First-principles data

At the HSE06+rVV10 on r2SCAN+rVV10 geometries level, Pt (single atom) / free-standing 1L h-BN with one V_B (remark: not checked against measurements; leaving the opening costs more) shows a permeation barrier across the sheet, referenced to the landing site of 1.38 eV.

At the RPBE on r2SCAN+rVV10 geometries level, isolated Cd atom on a suspended pristine 1H-MoSe<sub>2</sub> monolayer (remark: not checked against measurements) shows a permeation barrier across the sheet, referenced to the landing site of 6.04 eV.